Computed values

Se$_2$Si in No. 140 was studied in HSE06+D3(BJ), where its theoretical minimum vertical band gap equals 2.361 eV and its relative energy E$_{rel}$ (reference: I$\bar{4}$2d structure) equals 44.86 meV per atom. Li2WO4 in Fd-3m was studied in HSE06, where its theoretical minimum vertical band gap equals 6.258 eV.